Computed values

Within rev-vdW-DF2, the reaction Ru(EtCp)(dmpd)* → Ru(dmpd)* + (EtCp)* on Ru(0001) precovered with 7.5 NH per nm² (1.59 nm² cell, dmpd: 2,4-dimethylpentadienyl) (remark: the layer has a lower arrangement that the search missed; DFT didn't follow the whole path) is found to have a Ru-C distance in the transition state (breaking bond) of 2.97 Å, a magnitude of the transition state's imaginary frequency (rigid slab) of 46 cm-1, a net Bader charge on the adsorbate in the transition state of -0.47 e and a zero-point correction to the forward barrier of -0.20 eV.

Sn_B-doped cubic BN (F-43m) at 1.56% B-site occupancy (1.3×10^21 cm^-3) (regularly spaced neutral dopants, constrained to the pristine r2SCAN cell, no SO coupling) was studied in r2SCAN meta-GGA (remark: not checked against measurements), where its Fermi level above the conduction band edge equals 0.454 eV.

the reaction MoO2(acac)2* → MoO(acac)2* + O* on Mo(110) precovered with 9.1 NH per nm² (1.75 nm² cell, acac: acetylacetonate) was studied in harmonic transition-state theory on optB88-vdW//rev-vdW-DF2 (remark: the same calculation in rev-vdW-DF2 missed its lab check on clean surfaces' barriers; the layer rearranges into a higher form than its reference, and a lower one may exist; the layer has a lower arrangement that the search missed; the barrier may be too high, as the path starts above the reactants' lowest state; may be too fast, as any rise to the separated fragments isn't counted), where its log10 of the forward rate constant in s⁻¹ (200 °C) equals -11.4, its log10 of the forward rate constant in s⁻¹ (300 °C) equals -7.1 and its log10 of the forward rate constant in s⁻¹ (400 °C) equals -4.0.

A pair made of germanium on a lattice site and magnesium on a lattice site (Ge_C–Mg_C) in diamond (C) (N↑ − N↓ equivalent to 1 μB at q = +1 and 0 μB at q = 0) was studied in r2SCAN meta-GGA (remark: it has rearranged away from the named sites; this method missed its lab check), where its transition level above valence band (+1/0) equals 0.21 eV and its transition level below conduction band (+1/0) equals 4.15 eV.

the [TiCl4(OH)(H2O)]²⁻ anion in water (octahedral, S = 1/2) was studied in ωB97M-V/SMD//B3LYP-D4 with no outer waters, where its HOMO energy equals -7.648 eV, its LUMO energy (may be a diffuse state) equals 0.658 eV, its continuum solvation energy equals -744.1 kJ/mol and its dipole moment (about the center of mass) equals 7.50 D.

An O atom (bonded to 2 In and 1 Ga; 3.30 Å from the defect) (the lower in coupling of 2 such) at an O vacancy (charge 0; the missing O was bonded to 2 In and 1 Ga; nearest metals In at 1.5 Å, Ga at 1.7 Å, Zn at 2.5 Å, In at 2.7 Å and Ga at 3.0 Å) in low-density non-crystalline InGaZnO4 (mass density 4.75 g/cm³) was studied in HSE06 on r2SCAN geometries (remark: such values missed their lab check; a learned potential made the glass; includes a lasting rearrangement of the glass), where its quadrupole coupling C_Q of ¹⁷O equals 4.58 MHz.

An O atom (bonded to 4 In; 3.67 Å from the defect) at an O vacancy holding two H (charge +2; as one H on metal and a hydroxyl; the missing O was bonded to 2 In and 2 Ga; nearest metals Ga at 1.8 Å, In at 2.4 Å, Ga at 2.4 Å, In at 2.4 Å and Ga at 3.4 Å) in amorphous indium-gallium oxide (3:1 In:Ga) was studied in LAK on r2SCAN geometries (remark: such values missed their lab check; a learned potential made the glass; the sign means little, as η is near 1), where its quadrupole coupling C_Q of ¹⁷O equals 1.65 MHz.

Within r2SCAN+rVV10, a neutral Y atom on Al's site in bare AlN(0001) with a (2×2) Al adatom reconstruction (periodic cell with a 1.00 nm² cross section) (remark: includes a rearrangement of the surface) is found to have a mean length of the Y atom's bonds to the host (in an adatom's place) of 2.97 Å, a mean length of the Y atom's bonds to the host (in the top atomic layer (a site that bears an adatom)) of 2.48 Å, a mean length of the Y atom's bonds to the host (in the top atomic layer (a threefold site)) of 2.30 Å, a mean length of the Y atom's bonds to the host (in the third atomic layer) of 2.21 Å and a mean length of the Y atom's bonds to the host (in the fifth atomic layer) of 2.19 Å.

Within r2SCAN + T-matrix and Boltzmann transport, an iron interstitial defect (Fe_i) in α-GaN (q = +2, S = 4/2, without phonon–carrier scattering, n_def = 1×10²⁰ cm⁻³) (remark: this method missed its lab check on dopants that give free carriers; the defect's scattering is probably a little low; leaves out scattering by the defect's spin or reorientation) is found to have a lattice thermal conductivity at 300 K (perpendicular to c) of 91.2 W/(m K) and a lattice thermal conductivity at 300 K (along c) of 89.4 W/(m K).

Within DD-RSH-CAM, Ta on Ge's site in α-quartz GeO2 (P3121) (remark: spin-orbit coupling matters here, and is left out; less sure for a partly filled d or f shell; the host's gap may be too wide; this method missed its lab check) is found to have a transition level below conduction band (+1/-1) of 1.59 eV.

Within harmonic transition-state theory on r2SCAN+rVV10//rev-vdW-DF2, *CH3OH → *CH2OH + *H on Ir(211) predosed with fluorine to 12.8 atoms nm⁻² (simulation cell of 1.09 nm² in the surface plane) (remark: the same calculation in rev-vdW-DF2 missed its lab check on clean surfaces' barriers; any barrier to entering the layer is left out) is found to have a log10 of the reaction probability per collision from the gas (300 °C, if the layer doesn't block it) of 0.0.

Within PBEsol ΔSCF on r2SCAN geometries, Ba on Hf's site next to Nb on Hf's site in monoclinic HfO2 (P21/c) (charge -1, atom: Nb with 7 O at 1.87 to 2.37 Å, part of the defect) (remark: such values missed their lab check, which had only other elements) is found to have a core-level Nb 3d binding-energy shift (relative to Nb on Hf's site at charge +1) of -0.72 eV.

Within r2SCAN+rVV10 on rev-vdW-DF2 geometries, an ordered monolayer of C6H6O (R-OH → RO* + H*, R = phenyl, H* on a surface anion) on bare hexagonal La2O3(0001) (packing density 2.99 molecules/nm², 2 per supercell) (remark: this kind of calculation missed its lab check; such changes were mostly too negative; includes a rearrangement of the surface) is found to have a change in work function on coating (the step in the vacuum level, with no band bending) of -0.47 eV.

Within harmonic transition-state theory on rev-vdW-DF2, the reaction Ru(chd)(CO)3* → Ru(cyclo[CH2CHCHCHCHCH])(CO)3* + H* on Al-terminated RuAl(100) precovered with 6.2 CH3 per nm² (1.61 nm² cell, chd: 1,3-cyclohexadiene) (remark: this method missed its lab check on clean surfaces' barriers; the barrier may be too high, as the path starts above the reactants' lowest state; may be too fast, as any rise to the separated fragments isn't counted) is found to have a log10 of the forward rate constant in s⁻¹ (200 °C) of -11.7, a log10 of the forward rate constant in s⁻¹ (300 °C) of -7.8, a log10 of the forward rate constant in s⁻¹ (400 °C) of -5.0 and a log10 of the reaction probability per collision from the gas (300 °C, if the layer doesn't block it) of -20.9.

Within optB86b-vdW on r2SCAN geometries, lithium diffusion by exchange with a vacancy in Ta2C (P-3m1) (substitutional on the Ta site, paired with a Ta vacancy, chemical potentials limited by the elemental phases or spontaneous vacancy formation, competing compounds neglected) (remark: the same calculation in r2SCAN missed its lab check; diffusion in real samples may be far faster) is found to have an activation energy of diffusion with equilibrium vacancies (Ta-rich) of 7.95 eV and an activation energy of diffusion with equilibrium vacancies (C-rich) of 6.96 eV.

the reaction Cu(CH3)* → Cu* + CH3* on Al/Cu-terminated θ-CuAl2(101) was studied in r2SCAN+rVV10//rev-vdW-DF2 (remark: this method puts whole depositions too far uphill), where its reaction energy (each species adsorbed separately) equals -0.24 eV.

An ordered monolayer of the phosphonic acid C12H27O3P (R-PO(OH)2 → RPO3H* + ½ H2, R = dodecyl) on unfunctionalized ZrN(100) (packing density 4.77 molecules/nm², 1 per supercell) was studied in rev-vdW-DF2, where its number of gauche bonds in the tails equals 0 per cell, its mean number of bonds to the surface equals 2 per molecule and its mean bond length from the molecule's O to the surface's Zr equals 2.20 Å.

SiH4(ads) → SiH3(ads) + H(ads) on Mo3Si(110) (Si termination, Si precoverage 8.9 nm⁻²) (simulation cell of 1.35 nm² in the surface plane) was studied in rev-vdW-DF2 (remark: this method missed its lab check on clean surfaces' barriers; it binds differently on the clean surface), where its energy of the transition state less that on the clean surface, both relative to the gas equals 1.42 eV.

Within HISS, interstitial C near the interface of SiO2 on the polar faces of 4H-SiC (model 3) (3.6 Å into the 4H-SiC from interface 2, the C face, (000-1), of 4H-SiC against SiO2, bonded to 1 C + 3 Si at charge +2, bonded to 1 C + 3 Si at charge -2, Fermi level at the VBM of 4H-SiC, against graphite) (remark: one site in one model; not checked against measurements) is found to have a formation energy (charge +2) of 3.34 eV, a formation energy (charge +1) of 4.32 eV and a formation energy (charge 0) of 6.15 eV.

Within r2SCAN meta-GGA, a pair made of carbon on the oxygen site and titanium on the indium site (C_O–Ti_In) in bixbyite In2O3 (charge +2, C1 symmetry, local vibrational mode: the highest of 2, mainly a stretch of O-C) (remark: its lab check passed, but had no case like this) is found to have an isotope shift of the harmonic wavenumber (¹³C in place of ¹²C at the defect's C) of -23.3 cm-1 and an isotope shift of the harmonic wavenumber (¹⁸O in place of ¹⁶O at an O 1.39 Å from the defect's C) of -23.0 cm-1.

A pair made of magnesium on the aluminum site and a hydrogen interstitial defect (Mg_Al–H_i) in wurtzite AlN (N↑ − N↓ equivalent to 1 μB at q = +1 and 0 μB at q = 0) was studied in DD-r2SCAN (remark: such values missed their lab check), where its vertical emission energy if radiative (electron capture at charge +1) equals 5.11 eV and its vertical photoionization energy (hole release from charge +1) equals 1.54 eV.

the layered hexagonal polymorph of AlN (kept unbuckled) containing 2.08% titanium in its cation sublattice and 2.08% carbon in its anion sublattice (unstressed, disorder represented by a single Al47TiCN47 quasirandom cell) was studied in HSE06 on r2SCAN+rVV10 geometries (remark: not checked against measurements), where its highest filled level relative to the wurtzite phase's (aligned at the anions) equals 1.01 eV and its lowest empty level relative to the wurtzite phase's (aligned at the anions) equals -0.31 eV.

Within rev-vdW-DF2, an ordered monolayer of the phosphonic acid C8H19O3P (R-PO(OH)2 → RPO3H* + ½ H2, R = octyl) on clean Pt(111) single-crystal surface (packing density 3.75 molecules/nm², 1 per supercell) (remark: this kind of calculation missed its lab check; such tilts were far too large) is found to have a tilt of the tails from the surface normal of 52 degrees.

Within r2SCAN on r2SCAN+rVV10 geometries, a surface Si atom (bonded to 3 N, and to C of the adsorbate; 0.2 Å below the adsorbate-free surface's top heavy atom) beside reacted SiMe2(NMe2)2 (split into C6H17N2Si (on N and Si) and H (on N)) on adsorbate-free β-Si3N4(0001) (adsorbed at a surface density of 0.67 × 10¹⁴ per cm²) (remark: the surface is metastable, as it has a lower form; other products may be lower) is found to have a Bader charge of Si (ground state) of 2.96 e and a Bader charge of Si (with the core hole, counting its charge) of 2.59 e.

Within r2SCAN on HSE06 geometries, a pair made of calcium on the aluminum site and a copper interstitial defect (Ca_Al–Cu_i) in α-Al2O3 (charge +1, spin 1/2, about C1 symmetry, nucleus: O with 4 Al at 1.88 to 2.09 Å and 1 Cu at 2.02 Å, 2.02 Å from the atom with the most spin) is found to have a quadrupole coupling eQVzz/h of ¹⁷O of 1.71 MHz and a net spin on the atom (in its Voronoi cell) of 0.034 electrons.

Within DD-r2SCAN, iridium on the zirconium site (Ir_Zr) in monoclinic ZrO2 (P21/c) (N↑ − N↓ equivalent to 4 μB at q = +3 and 3 μB at q = +2) (remark: the spin is unsure; such values missed their lab check) is found to have a vertical emission energy if radiative (electron capture at charge +3) of 4.06 eV.

One H2 molecule in glassy La2Si2O7 (at one cell's bottleneck, in a ring of 2 La, 3 Si and 5 O atoms, centred 1.76 Å from the nearest atom of the undisturbed glass, closest contact H to O 1.96 Å) was studied in r2SCAN+rVV10 (remark: not checked against measurements; a learned potential made the glass; a structure isn't fully relaxed; the top is approximate, as no saddle converged), where its barrier to permeation (highest point of the easiest path through the glass, relative to the free gas) equals 0.97 eV, its barrier to diffusion (highest point of the easiest path through the glass, relative to the lowest site) equals 0.89 eV and its zero-point correction to the barrier to permeation equals 0.16 eV.

The band of the O-H stretch of weakly hydrogen-bonded OH bonded to Si (one mode per cell) at the reacting site after the step O-H* + SiH3(NiPr2) → O-SiH3* + HNiPr2 on SiO2 (amorphous, surface OH: 4.1 nm⁻²) (lateral cell size 1.5 nm²) was studied in rev-vdW-DF2 (remark: not checked against measurements; one small patch, and a learned potential made the glass; the product may have lower forms), where its infrared intensity (per cell, field normal to the surface) equals 4.9 km/mol.

Within PBE0-D3(BJ)/SMD//B3LYP-D4, the aqueous cleavage of the Si-H bond of SiH2(OH)-H by HF (3 further explicit waters, etchant at 1 mol/L, associative path) (remark: this method missed its lab check; the change with temperature is unreliable) is found to have a log10 of the Eyring rate per bond in s⁻¹ (80 °C, 1 mol/L of etchant) of 3.3.

aqueous Si-O scission with H3PO4 as the etching species (SiH(GeH3)2-OH cluster for SiGe) (explicit solvation by 3 extra waters, 1 molar etchant, direct channel, not via an adduct) was studied in PBE0-D3(BJ)/SMD//B3LYP-D4 (remark: this method missed its lab check; the change with temperature is unreliable), where its log10 of the Eyring rate per bond in s⁻¹ (80 °C, 1 mol/L of etchant) equals 2.9 and its log10 of the Eyring rate per bond in s⁻¹ (160 °C, 1 mol/L of etchant) equals 2.9.

Within ωB97M(2) with measured sublimation enthalpies and rev-vdW-DF2's formation energy of the solid, the reaction 5 Mo(CO)6(g) + 3 SiHCl3(g) + 3 H2(g) → Mo5Si3(s) + 30 CO(g) + 9 HCl(g) (remark: the same calculation in ωB97M-V missed its lab check) is found to have a reaction enthalpy at 298 K of 18.76 eV.

Within r2SCAN meta-GGA, aluminum-doped InP (F-43m) with a dopant concentration of 3.1×10²⁰ atoms/cm³ (1.56% of the indium replaced) (neutral dopant repeated periodically, cell clamped at the dopant-free r2SCAN+rVV10 lattice, SO coupling ignored) (remark: the same calculation in HSE06 missed its lab check) is found to have a calculated change in the band gap on doping (between the host-like band edges) of 0.015 eV.